crystal & space group & case & theory & calculated minimum vertical band gap [eV] \\
\hline
GaInB2N4 & I-42m, tetragonal & - & DFT-HSE06 & 3.301 \\
Rb2SCl4IBr & I4, tetragonal & cell parameters taken from K2SCl4IBr & PBEsol+D3 & 1.379 \\